According to PBE, MgO3Se in Pnma has a computed Eg of 4.08 eV.